[HSE06-D3(BJ)//r2SCAN+rVV10] H-passivated Si(001)-2×1, neutral Bi atom on Si's site, 2.36 nm² cell (remark: r2SCAN+rVV10 missed its lab check; its electronic state is in doubt): segregation energy from the ninth atomic layer to the second atomic layer (negative if favourable) = -0.18 eV, segregation energy from the ninth atomic layer to the third atomic layer (between the dimer rows) (negative if favourable) = -0.14 eV, segregation energy from the ninth atomic layer to the third atomic layer (under a dimer row) (negative if favourable) = 0.16 eV, segregation energy from the ninth atomic layer to the fourth atomic layer (between the dimer rows) (negative if favourable) = -0.14 eV, segregation energy from the ninth atomic layer to the fourth atomic layer (under a dimer row) (negative if favourable) = 0.25 eV, segregation energy from the ninth atomic layer to the sixth atomic layer (negative if favourable) = 0.00 eV
[HSE06-D3(BJ)//r2SCAN+rVV10] H/Si(001)-(2×1), neutral S atom on Si's site, 2.36 nm² cell (remark: r2SCAN+rVV10 missed its lab check; its electronic state is in doubt; the dopant has lost some of that site's bonds): E_seg(9→2), negative = favourable = -0.38 eV
[rev-vdW-DF2//r2SCAN+rVV10] 2×1 reconstruction of the clean Si(001) surface, neutral N atom on Si's site, 2.36 nm² cell (remark: r2SCAN+rVV10 missed its lab check; includes a rearrangement of the surface; the dopant has lost some of that site's bonds): E_seg(9→2), negative = favourable = -0.99 eV
[HSE06-D3(BJ)//r2SCAN+rVV10] Cl-covered Si(001)-2×1, neutral Te atom on Si's site, 2.36 nm² cell (remark: r2SCAN+rVV10 missed its lab check; its electronic state is in doubt): E_seg(9→2), negative = favourable = -0.45 eV, segregation energy from the ninth to the third atomic layer (between the dimer rows), negative if favourable = 0.00 eV, ΔE(9→4) between dimer rows, negative when favorable = -0.10 eV, ΔE_seg (L9 → L4, sub-dimer-row site), <0 favourable = -0.01 eV, energy of the atom in the sixth layer relative to the ninth layer = 0.01 eV, segregation energy from the ninth atomic layer to the top atomic layer, with that site's Cl gone to the gas as ½ Cl2 (negative if favourable) = 0.00 eV